Crystal, Space group, Case, Method, Remark, Result
ferroelectric LiTaO₃, -, As substitutional on Ta, r²SCAN, this charge state isn't settled, "nearest-neighbour distance dNN of As (neighbour: O), charge +2 1.81 Å; arsenic displacement from the lattice site in the +2 charge state 0.26 Å"
HfSiO4, I41/amd, As on Hf's site, HSE, -, "nearest-neighbour distance dNN of As (neighbour: O), charge +1 1.85 Å; arsenic displacement from the lattice site in the +1 charge state 0.40 Å; nearest-neighbour distance dNN of As (neighbour: O), charge 0 1.95 Å; arsenic displacement from the lattice site in the 0 charge state 0.34 Å; nearest-neighbour distance dNN of As (neighbour: O), charge -1 2.12 Å; arsenic displacement from the lattice site in the -1 charge state 0.03 Å"